Simulation summary

Crystal, Symmetry, System, Theory, Remark, Result
GaN, P63mc, "inversion domain boundary of the type IDB* on (10-10), under 2% compressive biaxial strain in the plane", HSE06 on r2SCAN geometries, not checked against measurements, fault energy per unit area 390 mJ/m²
(111) intrinsic stacking fault in a random fcc Cu0.25Pd0.75 alloy, -, without solute segregation, PBEsol on r2SCAN geometries, the same calculation in r2SCAN missed its lab check, SFE 132 mJ/m²
InAs, P63mc, "(11-20) prismatic stacking fault, displacement vector 1/2[1-101]", LDA on r2SCAN geometries, not checked against measurements, fault energy per unit area 345 mJ/m²
ZnO, P63mc, IDB* inversion domain boundary on (11-20), HSE06 on r2SCAN geometries, not checked against measurements, fault energy per unit area 173 mJ/m²
AlN, F-43m, "(112) APB, rigidly shifted along the boundary plane from the ideal structure, averaged over two inequivalent boundaries", HSE06 on r2SCAN geometries, "not checked against measurements; the two boundaries charge each other, so it depends on their spacing", fault energy per unit area 6505 mJ/m²
Ge, Fd-3m, "intrinsic SF on (111), free-hole density of 10×10²⁰ /cm³", r2SCAN, not checked against measurements, fault energy per unit area 72.4 mJ/m²
ZnTe, F-43m, "CTB on (111), rotation twin, 3% compression along the plane normal, enthalpy at that constant normal stress", HSE06 on r2SCAN geometries, not checked against measurements, fault energy per unit area 12.9 mJ/m²
AlAs, F-43m, "intrinsic stacking fault on (111), with 10×10²⁰ free electrons per cm³", r2SCAN, not checked against measurements, fault energy per unit area 53.9 mJ/m²
Ir, Fm-3m, "CTB on (111), ε_zz = −3% (z ∥ plane normal), enthalpy at the corresponding fixed σ_zz", RPBE on r2SCAN geometries, not checked against measurements, fault energy per unit area 164 mJ/m²
CdTe, F-43m, "CTB on (111), rotation twin, 3% compression along the plane normal, enthalpy at that constant normal stress", LDA on r2SCAN geometries, not checked against measurements, fault energy per unit area 9.3 mJ/m²
(111) intrinsic stacking fault in a random fcc Cu0.917Au0.083 alloy, -, without solute segregation, PBEsol on r2SCAN geometries, the same calculation in r2SCAN missed its lab check, SFE 47.6 mJ/m²
Ru, Fm-3m, "intrinsic SF on (111), ε_∥ = +2% (biaxial, in-plane, tension positive)", LDA on r2SCAN geometries, not checked against measurements, fault energy per unit area -744 mJ/m²
the intrinsic stacking fault on (111) in a random zinc-blende In0.75Ga0.25P alloy, -, without segregation, HSE06 on r2SCAN geometries, the same calculation in r2SCAN missed its lab check, SFE 20.2 mJ/m²
Ni3Si, Pm-3m, "(111) SESF, formed by 1/3[-1-12] slip on both of two consecutive planes", PBEsol on r2SCAN geometries, the same calculation in r2SCAN missed its lab check, fault energy per unit area 439 mJ/m²
Ti, P63/mmc, "I1-type BSF on (0001), ε_zz = −3% (z ∥ plane normal), enthalpy at the corresponding fixed σ_zz", LDA on r2SCAN geometries, not checked against measurements, fault energy per unit area 213 mJ/m²
TiAl, P4/mmm, "CTB on (111), ε_zz = −3% (z ∥ plane normal), enthalpy at the corresponding fixed σ_zz", PBEsol on r2SCAN geometries, not checked against measurements, fault energy per unit area 54.6 mJ/m²
RuAl, Pm-3m, "(110) APB, displacement 1/2[1-11], after in-plane sliding from the ideal geometry, 3% out-of-plane tensile strain, constant-stress work term included", r2SCAN, this method missed its lab check, fault energy per unit area 411 mJ/m²
I2 stacking fault on (0001) in a random wurtzite Al0.833B0.167N alloy, -, without solute segregation, PBEsol on r2SCAN geometries, the same calculation in r2SCAN missed its lab check, SFE 183 mJ/m²
BN, F-43m, "laterally shifted antiphase boundary on (110), translated along the interface relative to the ideal geometry", PBEsol on r2SCAN geometries, not checked against measurements, fault energy per unit area 2970 mJ/m²
Cu, Fm-3m, "intrinsic SF on (111), ε_∥ = +2% (biaxial, in-plane, tension positive)", RPBE on r2SCAN geometries, not checked against measurements, fault energy per unit area 44.1 mJ/m²
Mg, P63/mmc, CTB on (10-11), LDA on r2SCAN geometries, not checked against measurements, fault energy per unit area 90.5 mJ/m²
Al3Sc, Pm-3m, coherent twin boundary on (111), PBEsol on r2SCAN geometries, not checked against measurements, fault energy per unit area 80.2 mJ/m²
GaP, F-43m, "(110) APB, hole-doped to 10×10²⁰ free carriers/cm³, after lateral sliding from ideal registry", PBEsol on r2SCAN geometries, not checked against measurements, fault energy per unit area 402 mJ/m²
Re, P63/mmc, "(0001) I2 intrinsic stacking fault, 3% out-of-plane tensile strain, with work against the resulting constant stress counted in the energy", RPBE on r2SCAN geometries, not checked against measurements, fault energy per unit area 170 mJ/m²